First-principles data

SnS₂/Ga₂Se₃ heterobilayer with polar α-In₂Se₃-type Ga₂Se₃, (1×1)/(1×1) heterostructure, polar layer lattice-matched by strain and polarized away from the SnS₂ on its six-coordinate side
functional: r2SCAN+rVV10
remark: not checked against measurements
electrostatic potential step (vacuum above minus below): -1.395 V

monolayer α-In₂Se₃-type In₂Se₂Te whose planes run Se, In, Se, In, Te from the bottom, top-tetrahedral reversed form strained to the lattice of the bottom-tetrahedral polar form
functional: DFT (LDA)
remark: not checked against measurements
electrostatic potential step (vacuum above minus below): 1.426 V

monolayer α-In₂Se₃-type Ga₂Se₂Te whose planes run Se, Ga, Se, Ga, Te from the bottom, top-tetrahedral reversed form strained to the lattice of the bottom-tetrahedral polar form
functional: DFT-r2SCAN
remark: not checked against measurements
electrostatic potential step (vacuum above minus below): 1.458 V